{"formula": "MoOI(ads) → MoO(ads) + I(ads) on tetragonal MoSi2(110) (Mo/Si termination)", "xc": "r2SCAN+rVV10//rev-vdW-DF2", "remark": "the same calculation in rev-vdW-DF2 missed its lab check; the saddle has no imaginary mode on a rigid slab", "forward activation barrier from the adsorbed reactant [eV]": 1.61}
{"formula": "an O vacancy holding one H in amorphous In-Ga oxide (In:Ga = 2:1)", "case": "charge 0, with H bonded to Ga at 1.60 Å, Ga at 2.05 Å, and 2.52 Å from the nearest O", "xc": "r²SCAN", "remark": "a learned potential made the glass", "H Bader charge [e]": -0.47}
{"formula": "perovskite CaTiO3 with 5 Sn for Ti in 8 formula units", "case": "one quasi-random cell, stress-free, space group P1, pseudocubic axes a ≤ b ≤ c", "xc": "GGA-PBEsol", "remark": "the same calculation in r2SCAN+rVV10 missed its lab check", "ω_soft (E ∥ a) [cm-1]": 119, "soft-mode frequency ωs in the b direction [cm-1]": 203, "ω_soft (E ∥ c) [cm-1]": 270, "relative weight of the soft mode in the phonon part of the permittivity (E ∥ a)": 0.14, "fraction of the b-axis ionic permittivity due to the soft mode": 0.10, "soft-mode fraction of the ionic dielectric constant along c": 0.16}
{"formula": "amorphous indium gallium zinc oxide with an atomic ratio of In:Ga:Zn = 1:3:2", "case": "Ga atom (bonded to 4 O; 3.42 Å from the defect) at interstitial H (charge -1; as H on metal; nearest metals Ga at 1.6 Å, Ga at 2.5 Å, Zn at 2.8 Å, Zn at 2.9 Å and Zn at 3.4 Å)", "xc": "r²SCAN", "remark": "not checked against measurements; a learned potential made the glass; usually not the lowest form at this charge; includes a lasting rearrangement of the glass; without the cell's charged background, about 0.2 eV higher per unit of positive charge; with the core hole its sign may differ", "Ga 1s binding energy shift without final-state effects, relative to the Ga average in the defect-free film [eV]": -0.05, "ΔEB(Ga 1s, initial state) with respect to the same site in the defect-free cell [eV]": -0.11}